First-principles data

Compound  Space group  System  Method  Remark  Result
IGZO  No. 10  oxygen divacancy (V_{O}–V_{O}), ordered cation distribution, stable (not metastable) configuration for each charge state  DD-r²SCAN  not checked against measurements  relaxation volume (charge 0) -10.9 Å³; slope of the formation energy with tensile biaxial strain in the (001) plane (charge 0) 257 meV/%; slope of the formation energy with tensile strain under uniaxial stress along [100] (charge 0) 94 meV/%
Pd_Sc defect 2.6 Å beneath the Al/Sc-terminated (111) surface of Al3Sc  -  -  rev-vdW-DF2  -  height of Pd above the clean surface's top atoms -2.82 Å; displacement of Pd from the lattice site 0.40 Å; distance from Pd to the nearest Al 2.61 Å; Bader charge of Pd -1.71 e; largest displacement of a host atom 0.17 Å
gas-phase DEA reaction GeHI + e⁻ → GeH⁻ + I  -  -  PBE0-D3(BJ)//ωB97X-D3(BJ)  not checked against measurements  thermochemical threshold energy at 0 K 1.66 eV
Mo(110), with half a layer of O in threefold hollows (2×1)  -  surface Mo atom (bonded to O, H and 10 Mo; 1.2 Å below the adsorbate-free surface's top heavy atom; one of 2 alike) beside adsorbed atomic H, coverage 0.89 per nm²  r²SCAN ΔSCF on r²SCAN+rVV10 geometries  -  core-level Mo 3d5/2 binding energy (from the Fermi level, calibrated to one measured line) 228.06 eV; core-level Mo 3d5/2 binding-energy shift (relative to the substrate's own line) 0.16 eV; initial-state part of the Mo 3d5/2 shift (relative to the substrate's own line) 0.28 eV; final-state (screening) part of the Mo 3d5/2 shift (relative to the substrate's own line) -0.12 eV
amorphous In-Zn oxide (In:Zn = 1:3)  -  Zn atom (neighbours O at 1.87, 1.95 and 2.02 Å; H at 1.64 Å; nearest metal Zn at 2.75 Å; 1.64 Å from the defect) at an O vacancy holding one H (charge +1; as H on metal; the missing O was bonded to 4 Zn; nearest metals Zn at 1.7 Å, Zn at 2.0 Å, Zn at 2.4 Å, Zn at 2.6 Å and Zn at 3.4 Å)  r2SCAN  such values missed their lab check; a learned potential made the glass; includes a lasting rearrangement of the glass  quadrupole coupling C_Q of ⁶⁷Zn 17.0 MHz; field-gradient asymmetry η 0.50
charge-compensated Bi-doped tetragonal ZrO2 (P42/nmc) with Bi on 18.8% of cation sites and vacancies on 4.69% of O sites  -  σ = 0, single SQS configuration, Zr26Bi6O61  r²SCAN+rVV10  not checked against measurements; the cell is held, and may deform if free  mean optical permittivity 5.38
non-crystalline In-Ga oxide of metal composition In:Ga = 1:1  -  O atom (bonded to 2 In and 2 Ga at 1.86 to 2.31 Å), quenched structure 2, no defects  LAK on r²SCAN geometries  such values missed their lab check; a learned potential made the glass  quadrupole coupling C_Q of ¹⁷O 2.54 MHz
La3Ni3Zn  No. 63  r2SCAN-relaxed structure, a < b < c  PBEsol + Boltzmann transport with a constant relaxation time  the same calculation in r2SCAN missed its lab check on Hall coefficients for a constant mean free path; a component's sign depends on the scattering that is assumed  ordinary weak-field Hall coefficient at 295 K (negative if electron-like) (field along a) -2.98 ×10⁻¹⁰ m³/C; ordinary weak-field Hall coefficient at 295 K (negative if electron-like) (field along b) -0.845 ×10⁻¹⁰ m³/C; ordinary weak-field Hall coefficient at 295 K (negative if electron-like) (field along c) -3.07 ×10⁻¹⁰ m³/C; ordinary weak-field Hall coefficient at 295 K (negative if electron-like) (averaged over directions) -2.30 ×10⁻¹⁰ m³/C